Simulation summary

Crystal  Case  Theory  Remark  Result
[Sb(C2H3O2)(OH)5]- (solvent: water)  octahedral, singlet, ligand bound by 1 carboxyl O; ligand, in any protonation state: acetate  B3LYP-D4/C-PCM with 12 explicit outer waters  -  mean bond length from Sb to the ligand's carboxyl O 2.105 Å; mean bond length from Sb to hydroxide 2.008 Å; number of hydrogen bonds donated to the outer waters 4; number of hydrogen bonds accepted from the outer waters 6
OH on InP(100) (2×2) with P dimers each bearing a single H  intact molecule, surface coverage 0.72 nm^-2  HSE06-D3//r2SCAN+rVV10  not checked against measurements; a bond of the surface opens  adsorption energy (negative if bound) -2.18 eV
(010)-oriented monoclinic ZrO2 between two (001)-oriented TiN electrodes with O added at an areal density of 5.5 nm⁻²  O atom (bonded to 2 Zr at 1.98 to 2.39 Å and 1 Ti at 1.99 Å; 2.7 Å from the defect's centre; 2.1 Å into the monoclinic ZrO2(010) from the electrode's outer plane) at Cl on N's site (in the electrode's outer plane) in a stack  PBEsol ΔSCF on r2SCAN geometries  atoms' shifts narrowly missed their lab check; one small model of the interface; the oxide's binding energies are probably too high  core-level O 1s binding energy (from the Fermi level, calibrated to one measured line) 529.90 eV
otherwise Cl-covered Si(001)-2×1  band of the antisymmetric Si-Cl stretch of Cl bonded to Si (one mode per cell) at the reacting site after the step SiHCl3(g) → SiHCl2* + Cl* (at the two atoms of one dimer (bare Si and bare Si)), 2.4 nm² cell  rev-vdW-DF2  the product may have lower forms  mean length of the stretching bonds 2.053 Å
elementary step Mo(CO)2* + * → Mo(CO)* + CO* on Si-terminated Mo5Si3(110)  -  harmonic transition-state theory on rev-vdW-DF2  this method missed its lab check on barriers; only an estimate, as no saddle converged  log10 of the forward rate constant in s⁻¹ (200 °C) 5.3; log10 of the forward rate constant in s⁻¹ (300 °C) 6.6; log10 of the forward rate constant in s⁻¹ (400 °C) 7.4; log10 of the backward rate constant in s⁻¹ (300 °C, per site at unit coverages) 6.7
polar Pca2₁ Hf0.5Zr0.5O2 containing Sc on 12.5% of cation sites together with compensating O-site vacancies on 3.12% of O sites  epitaxially strained to the (001) plane of the polar phase at +2% biaxial strain, in its own lowest-energy orientation, single Hf14Zr14Sc4O62 SQS  DFT (LDA)  not checked against measurements  energy relative to the polar Pca21 film -13.5 meV per formula unit
silylated SiO2 (α-cristobalite, (101) face) with 2.4 –OSi(CH₃)₃ and 2.4 residual OH per nm²  Cl atom (bonded to Mo; one of 3 alike) of intact adsorbed MoCl5, θ = 0.61 nm⁻²  r2SCAN ΔSCF on r2SCAN+rVV10 geometries  not checked against measurements; one of several forms of this termination; less sure, as electrons probably drifted into a level that the hole pulls down  core-level Cl 2p3/2 binding-energy shift (relative to Cl bonded to H in gaseous HCl) -3.11 eV; final-state (screening) part of the Cl 2p3/2 shift (relative to Cl bonded to H in gaseous HCl) -3.07 eV
gas-phase reaction CH3C(CH3)NCHCH2 → CH3C(CH3)N + CH2CH  -  PBE0-D3(BJ)  not checked against measurements  reaction enthalpy at 298 K 363.8 kJ/mol; reaction entropy at 298 K and 1 bar 181 J/(mol K)
gas-phase protolysis MoHCp(CO)3 + HCl → MoCpCl(CO)3 + H2  -  ωB97X-D3(BJ)  -  activation entropy at 298 K and 1 bar (from separated reactants, singlet path) -130.8 J/(mol K); zero-point contribution to the activation enthalpy (from separated reactants, singlet path) 2.1 kJ/mol
hydroxylated (001) face of monoclinic-phase HfO2 bearing 7.6 bridging OH groups per square nanometer  C atom (in C9H21O3Ti; bonded to H, O and 2 C; one of 3 alike) of the adsorbed product of the step O-H* + Ti(OiPr)4 → O-Ti(OiPr)3* + iPrOH, θ = 0.95 nm⁻²  HSE06 ΔSCF on r2SCAN+rVV10 geometries  its lab check passed, but had no case like this; the product may have lower forms  core-level C 1s binding energy (from the vacuum level of the adsorbate-free surface, calibrated to one measured line) 291.50 eV
amorphous In-Zn oxide (In:Zn = 5:1)  In atom (bonded to 5 O and 1 H; to 6 O without the defect; 1.90 Å from the defect) at interstitial H (charge -1; as H on metal; nearest metals Zn at 1.7 Å, In at 1.9 Å, In at 2.3 Å, In at 3.1 Å and In at 3.4 Å)  LAK on r2SCAN geometries  such values missed their lab check, which had only other elements; a learned potential made the glass; usually not the lowest form at this charge  quadrupole coupling C_Q of ¹¹⁵In 258 MHz
wurtzite gallium mononitride  Na_i, defects of charge +1, no scattering by free electrons or holes, mean over crystal directions  PBEsol (partly with r2SCAN force constants) + T-matrix and Boltzmann transport  the same calculation in r2SCAN missed its lab check on dopants that give free carriers; the defect's scattering is probably a little low  lattice thermal conductivity at 300 K (1e17 defects/cm³) 224 W/(m K); lattice thermal conductivity at 300 K (1e18 defects/cm³) 221 W/(m K); lattice thermal conductivity at 300 K (1e19 defects/cm³) 200 W/(m K); lattice thermal conductivity at 300 K (1e20 defects/cm³) 135 W/(m K); lattice thermal conductivity at 300 K (1e21 defects/cm³) 66.3 W/(m K)
amorphous InGaZnO4 with 6.9 OH per nm²  surface O atom (bonded to H and In, and to Sn of the adsorbate; donating an H bond to O; 0.2 Å above the adsorbate-free surface's top heavy atom) beside the adsorbed product of the step O-Sn(OMe)3* + H2O → O-Sn(OH)(OMe)2* + MeOH (earlier: Sn(OMe)4 monomer binds at O-H and loses OMe as MeOH), coverage 0.86 per nm²  HSE06 ΔSCF on r2SCAN+rVV10 geometries  its lab check passed, but had no case like this; one small patch, and a learned potential made the glass; the surface is metastable, as it has a lower form; the product may have lower forms  core-level O 1s binding energy (from the vacuum level of the adsorbate-free surface, calibrated to one measured line) 536.12 eV; core-level O 1s binding-energy shift (relative to the substrate's own line) 1.59 eV
reaction AlH(N(CH3)3)* → AlH* + N(CH3)3* on Al-terminated D023-ZrAl3(110)  -  RPBE//rev-vdW-DF2  -  activation barrier from the adsorbed reactant 0.53 eV
amorphous gallium-zinc oxide (1:1 Ga:Zn)  O atom (bonded to 1 Ga and 2 Zn; 3.62 Å from the defect) at an O vacancy holding one H (charge +1; as H on metal; the missing O was bonded to 3 Ga; nearest metals Ga at 1.9 Å, Ga at 2.4 Å, Ga at 2.8 Å, Zn at 2.9 Å and Zn at 3.4 Å)  HSE06 on r2SCAN geometries  such values missed their lab check; a learned potential made the glass  quadrupole coupling C_Q of ¹⁷O -4.48 MHz
one S guest atom on a free-standing graphene sheet with a one-ring, six-atom pore whose 6 pore-edge carbons each hold one H  -  r2SCAN+rVV10  not checked against measurements  further energy gain over its best ordinary site (at a site where it displaces an atom of the sheet, at coarser settings) 0.68 eV
bare MgO(100)  ordered monolayer of the thiol C18H38S (R-SH → RS* + H*, R = octadecyl, H* on a surface anion), 3.25 molecules per nm², 2 per cell  rev-vdW-DF2  this kind of calculation missed its lab check; protons moved, so the layer isn't quite the equation's product  monolayer thickness (from the uncoated surface's top atom to the molecules', not counting H) 15.4 Å
the reaction Ir(CH2CHCH2)3* → Ir(CH2CHCH2)2(CH2CHCH)* + H* on Ir(211) precovered with 5.5 H per nm²  1.82 nm² cell  harmonic transition-state theory on RPBE//rev-vdW-DF2  the barrier may be too high, as the path starts above the reactants' lowest state; any barrier to entering the layer is left out; may be too fast, as any rise to the separated fragments isn't counted  log10 of the reaction probability per collision from the gas (300 °C, if the layer doesn't block it) -4.1
the reaction (CH3)3CNH2* → CH3C(CH2)(CH3)NH2* + H* on Ru(0001) precovered with 7.9 NH per nm²  1.02 nm² cell  rev-vdW-DF2  -  C-H distance in the transition state (breaking bond) 1.55 Å; magnitude of the transition state's imaginary frequency (rigid slab) 859 cm-1; net Bader charge on the adsorbate in the transition state -0.12 e; zero-point correction to the forward barrier -0.16 eV
gaseous LaI2  name: lanthanum diiodide  binary-encounter-Bethe (BEB) theory on G0W0 levels//ωB97X-D3(BJ)  not checked against measurements  peak total electron-impact ionization cross section 19.0 Å²; electron energy at the peak of the ionization cross section 50 eV
zeta-diniobium pentoxide  Pt_i  DD-RSH-CAM  a lower state may be missing; spin-orbit coupling matters here, and is left out; less sure for a partly filled d or f shell; this method missed its lab check  transition level above valence band (+4/+2) 3.19 eV; transition level below conduction band (+4/+2) 1.63 eV
O2 adsorbed on hydroxylated monoclinic ZrO2(001), with 7.5 bridging OH per nm²  coverage 0.93 per nm², intact  RPBE-D3//r2SCAN+rVV10  not checked against measurements  adsorption energy (negative if bound) -0.09 eV
Ta2 cluster on Pt(111)  lowest-energy isomer identified, without surface reaction  RPBE  the same calculation in r2SCAN+rVV10 missed its lab check  binding energy per atom against isolated adatoms (positive if bound) -0.47 eV; energy to detach one atom as an isolated adatom -0.94 eV; energy per atom relative to the bulk metal 0.49 eV; binding energy per atom against free atoms (positive if bound) 6.99 eV
wurtzite zinc monoxide  Cu_Zn-N_O associate, ground-state configuration in each charge state  DFT-HSE06  not checked against measurements  transition level above valence band (0/-1) 1.53 eV; pressure coefficient of the transition level's height above the valence band (0/-1) 2 meV/GPa; pressure coefficient of the transition level's depth below the conduction band (0/-1) 15 meV/GPa